Computed values

ωB97X-D3(BJ) run on SnCl3I + HI → SnCl2I2 + HCl (gas-phase protonolysis) finished: Sn-I bond length in the first product (bond formed by the reaction) = 2.60 Å, Mayer bond order (MBO) of the newly formed Sn–I bond in the first product = 1.09, q_Sn (Hirshfeld, product 1) = 0.42 e, newly formed H–Cl bond distance in product 2 = 1.28 Å, Mayer bond order of the new H-Cl bond in the second product = 0.99